ScNaTe$_{2}$ in R3m was studied in PET-OMAD-S+D3(BJ) (machine-learned potential) (remark: doubtful: the cell is unstable against strain in DFT), where its stiffness matrix element C11 equals 56.67 GPa, its stiffness matrix element C12 equals 19.98 GPa, its stiffness matrix element C13 equals 21.69 GPa, its stiffness matrix element C33 equals 80.20 GPa and its stiffness matrix element C44 equals -17.14 GPa.
Within PBEsol, La$_{3}$Sn$_{2}$Ga in P$\bar{3}$m1 (remark: doubtful: the cell is unstable against strain in DFT) is found to have a stiffness matrix element C11 of 61.50 GPa, a stiffness matrix element C12 of 59.80 GPa, a stiffness matrix element C13 of 44.51 GPa, a stiffness matrix element C33 of 85.84 GPa and a stiffness matrix element C44 of -9.92 GPa.
Pd2NiSn in Fm-3m was studied in MACE-MPA-0 (machine-learned potential) (remark: doubtful: the cell is unstable against strain in DFT), where its stiffness matrix element C11 equals 132.3 GPa, its stiffness matrix element C12 equals 157.3 GPa and its stiffness matrix element C44 equals 81.54 GPa.
Within MACE-MPA-0 (machine-learned potential), Li$_{2}$AuCu$_{3}$ in P4/mmm (remark: doubtful: the cell is unstable against strain in DFT) is found to have a stiffness matrix element C11 of 42.44 GPa, a stiffness matrix element C12 of 74.29 GPa, a stiffness matrix element C13 of 60.50 GPa, a stiffness matrix element C33 of 120.3 GPa and a stiffness matrix element C44 of 36.19 GPa.
lithium aluminum disulfide (LiAlS$_{2}$) in P3m1 was studied in PET-OMat-S+D3(BJ) (machine-learned potential), where its stiffness matrix element C11 equals 141.2 GPa, its stiffness matrix element C12 equals 46.05 GPa, its stiffness matrix element C13 equals 27.16 GPa, its stiffness matrix element C33 equals 120.5 GPa and its stiffness matrix element C44 equals -3.00 GPa.
Mo$_{2}$CuAl in I4/mmm was studied in PET-OMAD-S (machine-learned potential) (remark: doubtful: the cell is unstable against strain in DFT), where its stiffness matrix element C11 equals 228.1 GPa, its stiffness matrix element C12 equals 289.5 GPa, its stiffness matrix element C13 equals 115.1 GPa, its stiffness matrix element C33 equals 293.5 GPa and its stiffness matrix element C44 equals 108.6 GPa.
SnPb$_{3}$Se$_{3}$Te in R3m was studied in GFN1-xTB (tight binding), where its stiffness matrix element C11 equals 102.4 GPa, its stiffness matrix element C12 equals 105.1 GPa, its stiffness matrix element C13 equals -2.94 GPa, its stiffness matrix element C33 equals 14.53 GPa and its stiffness matrix element C44 equals 11.23 GPa.
Within PBEsol, Li$_{2}$AlF$_{5}$ in P4/mmm (remark: doubtful: the cell is unstable against strain in DFT) is found to have a stiffness matrix element C11 of 78.60 GPa, a stiffness matrix element C12 of 4.42 GPa, a stiffness matrix element C13 of 5.01 GPa, a stiffness matrix element C33 of 180.2 GPa and a stiffness matrix element C44 of -50.88 GPa.
Within MACE-MPA-0 (machine-learned potential), Zr$_{3}$Te in Pm$\bar{3}$m (remark: doubtful: the cell is unstable against strain in DFT) is found to have a stiffness matrix element C11 of 122.2 GPa, a stiffness matrix element C12 of 139.9 GPa and a stiffness matrix element C44 of 58.45 GPa.
Ge2N2O in I4/mmm was studied in PBEsol (remark: doubtful: the cell is unstable against strain in DFT), where its stiffness matrix element C11 equals 179.2 GPa, its stiffness matrix element C12 equals 253.8 GPa, its stiffness matrix element C13 equals 65.86 GPa, its stiffness matrix element C33 equals 369.9 GPa and its stiffness matrix element C44 equals 43.43 GPa.
lanthanum niobate (LaNbO$_{4}$) in I4$_{1}$/a was studied in r²SCAN, where its stiffness matrix element C11 equals 195.3 GPa, its stiffness matrix element C12 equals 122.1 GPa, its stiffness matrix element C13 equals 72.70 GPa, its stiffness matrix element C33 equals 166.2 GPa and its stiffness matrix element C44 equals 36.63 GPa.
Within PET-MAD-S 1.6 (machine-learned potential), Pd2CuZn in P4mm (remark: doubtful: it relaxed to a cell whose proportions differ from the given one's by over 8%) is found to have a stiffness matrix element C11 of 126.5 GPa, a stiffness matrix element C12 of 137.9 GPa, a stiffness matrix element C13 of 136.8 GPa, a stiffness matrix element C33 of 174.8 GPa and a stiffness matrix element C44 of 74.17 GPa.